Calculated properties

[r²SCAN] orthorhombic Hf2ZrGe2 in Cmmm: formation energy = -0.81 eV/atom
[the study of a defect (r²SCAN, against HSE06's band edges)] monoclinic Cu2ZnSiTe3S in Cm, Si-site Bi: defect's formation energy in mid-gap, under the growth that favours it = 1.22 eV, defect's formation energy in mid-gap on its cheapest site, under the growth that favours it = 1.22 eV
[r²SCAN] monoclinic YTa3N6 in P21/m: computed band gap = 0.84 eV
[r²SCAN] tetragonal RbNbSBr4 in P4/n: formation energy = -1.29 eV/atom
[r²SCAN] tetragonal Cs2MgF4 in I4/mmm: bulk modulus = 38 GPa
[the study of a defect (r²SCAN+rVV10, against HSE06's band edges)] orthorhombic Ba2InGaO5 in Imma, O-site N: defect's formation energy in mid-gap, under the growth that favours it = 2.24 eV
[HSE06] monoclinic GaGeO3 in C2/c: computed band gap = 3.36 eV
[r²SCAN+rVV10] orthorhombic Sr2Si in Pnma, (102) surface: surface energy = 0.79 J/m2
[an optimally tuned hybrid with spin-orbit coupling] perovskite ScRhO3: computed band gap = 2.31 eV
[r²SCAN] tetragonal Sc2FeAl4Si2 in I4/mmm: shear modulus = 65 GPa, Young's modulus = 161 GPa
[r²SCAN+rVV10] tetragonal TlYTe4 in P4/nbm: shear modulus = 20 GPa, Young's modulus = 52 GPa
[r²SCAN] Hf4InC3 in P63/mmc: net magnetic moment = 0.00 μB/atom
[r²SCAN+U] orthorhombic LiMnVO4 in Cmcm, (100) surface: surface energy = 0.71 J/m2
[r²SCAN+rVV10] trigonal BiCuTe2 in P3m1: bulk modulus = 56 GPa
[r²SCAN] tetragonal Sr5Ge3 in I4/mcm: bulk modulus = 32 GPa
[RPBE] tetragonal Cu2CdGeTe4 in I-42m, (001) surface (remark: relaxed again to a volume 9% larger than its try's): adsorption energy of COOH by RPBE = 0.56 eV, adsorption energy of HCOO by RPBE = 0.17 eV, adsorption energy of COOH less that of HCOO by RPBE = 0.392 eV
[r²SCAN] C40 VGe2 in P6422: net magnetic moment = 0.14 μB/atom
[r²SCAN] KSi3As3 in Pbam: volume = 25.6 Å³/atom
[r²SCAN] monoclinic Ti6N5 in C2/m, (131) surface: work function = 2.88 eV
[r²SCAN] orthorhombic InB3O6 in Ibam: volume = 9.2 Å³/atom
[HSE06] rhombohedral CdGa10O16 in R3m: computed band gap with spin-orbit coupling = 3.61 eV
[r²SCAN] hexagonal TiVGaN in P63mc: bulk modulus = 167 GPa
[r²SCAN+rVV10] tetragonal Ti2VIn in P4/mmm, face: (1 0 2): mean surface energy of the equilibrium shape = 2.04 J/m², share of the equilibrium shape on its main form of face = 29.8 %, flatness of the equilibrium shape = 1.08, elongation of the equilibrium shape = 1, sphericity of the equilibrium shape = 0.95, formation energy of a 5 nm particle = 0.079 eV per atom
[r²SCAN+rVV10] orthorhombic La2SnSb in Cmcm: density = 6.42 g/cm³, energy above competing phases = 14 meV/atom, cohesive energy = 4.90 eV/atom, states at Fermi level = 0.50 per eV per atom
[r²SCAN+U] infinite-layer SrCuO2 in P4/mmm: shear modulus = 74 GPa, Young's modulus = 185 GPa
[r²SCAN] WRu2Be in Fm-3m, (111) surface: surface energy = 3.41 J/m2
[r²SCAN] tetragonal HoAu2Zn9 in I41/amd: formation energy = -0.30 eV/atom
[r²SCAN] cubic Ti3InB in Pm-3m, (100) surface (remark: on the Ti2B side of (100), next to Ti): barrier to splitting adsorbed H2 in r2SCAN = 0.04 eV, transition-state energy for splitting H2 in r2SCAN = -0.25 eV
[r²SCAN+rVV10] tetragonal Cu2BeGeTe4 in I-4, (100) surface: semilocal electron affinity = 4.20 eV
[r²SCAN+U+rVV10] monoclinic Ca2Ni3O8 in C2/m: hole mass in the lightest direction = 1.86 mₑ, distance from the holes' edge to the other spin's = 0.00 eV, holes' distance to the next band at their edge = 0.33 eV
[r²SCAN] orthorhombic NaAuPb2 in Cmcm: bulk modulus = 40 GPa
[r²SCAN+rVV10] orthorhombic TiNi2Cu in Pmmn, (001) surface, no spin: surface energy = 2.45 J/m2